Calculated properties

* low-density amorphous InGaZnO₄ (4.75 g/cm³), Ga atom (bonded to 4 O; 3.18 Å from the defect) at interstitial H (charge -1; as H on metal; nearest metals Ga at 1.5 Å, Ga at 3.2 Å and In at 4.0 Å): r2SCAN (remark: not checked against measurements; a learned potential made the glass; usually not the lowest form at this charge; without the cell's charged background, about 0.2 eV higher per unit of positive charge; with the core hole its sign may differ) initial-state Ga 1s binding-energy shift (relative to its element's mean in the defect-free film) -0.13 eV, initial-state Ga 1s binding-energy shift (relative to the same atom without the defect) 0.03 eV